## PtScZn (Cmcm), single ruthenium impurity atom
r2SCAN results
remark: it replaces Pt
solution energy referenced to the solute chemical potential at saturation: 0.32 eV
solute-induced volume change: -1.7 Å³ per solute atom

## CHf6O (P-31c), single aluminum impurity atom
r2SCAN results
remark: it replaces Hf
solution energy referenced to the solute chemical potential at saturation: 1.85 eV
solute-induced volume change: -4.1 Å³ per solute atom

## Hf2PdSb3 (P-4m2), single aluminum impurity atom
r2SCAN results
remark: it replaces Pd
solution energy referenced to the solute chemical potential at saturation: -0.24 eV
solute-induced volume change: 0.8 Å³ per solute atom

## Al2CTa3 (P4132), single cobalt impurity atom
r2SCAN results
remark: it replaces Al
solution energy referenced to the solute chemical potential at saturation: 0.90 eV
solute-induced volume change: -3.1 Å³ per solute atom
impurity magnetic moment: 1.0 Bohr magnetons

## In5PrRh (P4/mmm), single lanthanum impurity atom
r2SCAN results
remark: it replaces Pr
solution energy referenced to the solute chemical potential at saturation: 0.00 eV
solute-induced volume change: 3.3 Å³ per solute atom

## CrHfP (Pnma), single zirconium impurity atom
r2SCAN results
remark: it replaces Hf
solution energy referenced to the solute chemical potential at saturation: 0.06 eV
solute-induced volume change: 1.6 Å³ per solute atom
impurity magnetic moment: 0.1 Bohr magnetons

## rock salt CNb (Fm-3m), single aluminum impurity atom
r2SCAN results
remark: it replaces Nb
solution energy referenced to the solute chemical potential at saturation: 0.84 eV
solute-induced volume change: -3.0 Å³ per solute atom

## TaN (P-62m), dilute Y solute on Ta's site
r2SCAN results
solution energy referenced to the solute chemical potential at saturation: 0.90 eV
solute-induced volume change: 6.6 Å³ per solute atom

## eta-AuSn4 (Ccce), single ruthenium impurity atom
r2SCAN results
remark: it replaces Au
solution energy referenced to the solute chemical potential at saturation: -0.30 eV
solute-induced volume change: -12.8 Å³ per solute atom

## MgPPd5 (P4/mmm), single copper impurity atom
r2SCAN results
remark: it replaces Pd
solution energy referenced to the solute chemical potential at saturation: -0.12 eV
solute-induced volume change: -2.9 Å³ per solute atom

## Mg4Sn2Sr (P42/mnm), single aluminum impurity atom
r2SCAN results
remark: it replaces Sn
solution energy referenced to the solute chemical potential at saturation: 0.33 eV
solute-induced volume change: -4.0 Å³ per solute atom

## CPV3 (Cmcm), single barium impurity atom
r2SCAN results
remark: it replaces P
solution energy referenced to the solute chemical potential at saturation: 6.60 eV
solute-induced volume change: 19.3 Å³ per solute atom

## Ti5Ge3 (P63/mcm), dilute Sc solute
r2SCAN results
remark: it replaces Ti
solution energy referenced to the solute chemical potential at saturation: 0.06 eV
solute-induced volume change: 4.9 Å³ per solute atom

## hexagonal Nb5Si3, single antimony impurity atom
r2SCAN results
remark: it replaces Si
solution energy referenced to the solute chemical potential at saturation: 0.84 eV
solute-induced volume change: 8.8 Å³ per solute atom

## Nb6Zn7 (R-3m), dilute P solute
r2SCAN results
remark: it replaces Zn
solution energy referenced to the solute chemical potential at saturation: 1.36 eV
solute-induced volume change: -2.3 Å³ per solute atom

## L12 Pt3Ti (Pm-3m), single hafnium impurity atom
r2SCAN results
remark: it replaces Ti
solution energy referenced to the solute chemical potential at saturation: 0.13 eV
solute-induced volume change: 4.3 Å³ per solute atom

## PtSc3Si3 (Pnma), single gallium impurity atom
r2SCAN results
remark: it replaces Si
solution energy referenced to the solute chemical potential at saturation: -0.02 eV
solute-induced volume change: 3.1 Å³ per solute atom

## Ga4Mn (Im-3m), single copper impurity atom
r2SCAN results
remark: it replaces Ga
solution energy referenced to the solute chemical potential at saturation: 0.67 eV
solute-induced volume change: -3.2 Å³ per solute atom

## Cu7Ni (Fm-3m), single vanadium impurity atom
r2SCAN results
remark: it replaces Cu
solution energy referenced to the solute chemical potential at saturation: 1.30 eV
solute-induced volume change: 3.1 Å³ per solute atom
impurity magnetic moment: 1.5 Bohr magnetons

## tetragonal C2Y, dilute Y-site Ti
r2SCAN results
solution energy referenced to the solute chemical potential at saturation: 2.64 eV
solute-induced volume change: -8.0 Å³ per solute atom
impurity magnetic moment: 0.8 Bohr magnetons

## β-Mo2N, single gallium impurity atom
r2SCAN results
remark: it replaces Mo
solution energy referenced to the solute chemical potential at saturation: 1.50 eV
solute-induced volume change: 0.0 Å³ per solute atom

## EuIO (P4/nmm), single aluminum impurity atom
r²SCAN+rVV10 results
remark: it replaces Eu
solution energy referenced to the solute chemical potential at saturation: 1.62 eV
solute-induced volume change: -6.4 Å³ per solute atom

## tetragonal Fe2B (I4/mcm), dilute N solute on B's site
r2SCAN results
solution energy referenced to the solute chemical potential at saturation: 3.39 eV
solute-induced volume change: 0.1 Å³ per solute atom

## fct FePt, single zinc impurity atom
r2SCAN results
remark: it replaces Fe
solution energy referenced to the solute chemical potential at saturation: 0.15 eV
solute-induced volume change: 1.0 Å³ per solute atom

## Heusler Rh2CuSn (Fm-3m), dilute Pt solute
r2SCAN results
remark: it replaces Rh
solution energy referenced to the solute chemical potential at saturation: -0.02 eV
solute-induced volume change: 1.8 Å³ per solute atom

## CrB-type GeY (Cmcm), single antimony impurity atom
r2SCAN results
remark: it replaces Ge
solution energy referenced to the solute chemical potential at saturation: 0.96 eV
solute-induced volume change: 9.2 Å³ per solute atom

## CoSn2 (I4/mcm), dilute Zr solute
r2SCAN results
remark: it replaces Sn
solution energy referenced to the solute chemical potential at saturation: 0.38 eV
solute-induced volume change: -0.4 Å³ per solute atom

## MnP-type NiSi (Pnma), dilute Rh solute
r2SCAN results
remark: it replaces Ni
solution energy referenced to the solute chemical potential at saturation: 0.07 eV
solute-induced volume change: 4.4 Å³ per solute atom

## B2 RuAl (Pm-3m), dilute Co solute
r2SCAN results
remark: it replaces Ru
solution energy referenced to the solute chemical potential at saturation: 0.15 eV
solute-induced volume change: -3.3 Å³ per solute atom

## NiSbZn (F-43m), single silicon impurity atom
r2SCAN results
remark: it replaces Zn
solution energy referenced to the solute chemical potential at saturation: 0.56 eV
solute-induced volume change: -1.3 Å³ per solute atom

## CaAg2Ge2 (I4/mmm), dilute P solute
r2SCAN results
remark: it replaces Ge
solution energy referenced to the solute chemical potential at saturation: 0.43 eV
solute-induced volume change: -3.4 Å³ per solute atom

## SiZr2 (I4/mcm), single gallium impurity atom
r2SCAN results
remark: it replaces Si
solution energy referenced to the solute chemical potential at saturation: 0.00 eV
solute-induced volume change: 2.9 Å³ per solute atom